* trigonal nickel(III) phosphate (NiPO4) in P3121, #152: r2SCAN meta-GGA net moment 0.5 μB per atom